## BaCu2As2 in I4/mmm, (100) surface, 8.4 Å film
GGA-PBEsol results
remark: doubtful
density of states within about 0.2 eV of the Fermi energy: 0.468 states/eV per atom

## Mg3SSe2 in #119, (100) surface plane, 8.3 Å thick
PBE+D3(BJ) results
remark: doubtful: it includes the strain energy of another functional's geometry
surface formation energy: 0.70 J/m²

## Ge2N2O in #36, Li_i^× defect, vs. pure elements, 30 atoms/cell
GGA-PBEsol results
defect formation energy: -0.61 eV

## YIn2N3 in Immm, (010) surface, 9.6 Å film
GGA-PBEsol results
theoretical lowest direct bandgap: 0.462 eV

## Cd2Mg4SSe2Te3 in #8
GGA-PBE results
average distance from Cd to its 4 nearest neighbors: 2.734 Å
average distance from Mg to its 4 nearest neighbors: 2.704 Å

## SnHfO4 in #113, Ge_Hf defect, sublattice concentration 1/4
r²SCAN results
substitution energy E_sub: 6.21 eV

## ordered In0.5Ga0.5Se in #156, Fe_Ga defect (site 1 of 2), sublattice concentration 1/8
optB88-vdW results
remark: doubtful: it includes the strain energy of another functional's geometry
substitution energy E_sub: 1.80 eV

## CdPbSSe in #160, (11-20) surface plane, 6.1 Å thick
GGA-PBEsol results
surface formation energy: 0.38 J/m²

## MgCaH4 in #11
HSE06@PBE results
theoretical energy band gap: 3.40 eV

## TlScS2 in #194, (11-20) surface plane, 7.5 Å thick
r²SCAN results
EA: 2.89 eV

## Cu3Au-type Cu3Pt, (111) surface plane, 10.8 Å thick
GGA-PBE results
electron work function: 5.01 eV

## ordered Ta0.5Nb0.5Al3 in #12, (010) surface plane, 3.8 Å thick
r²SCAN results
remark: doubtful: it includes the strain energy of another functional's geometry
surface formation energy: 2.17 J/m²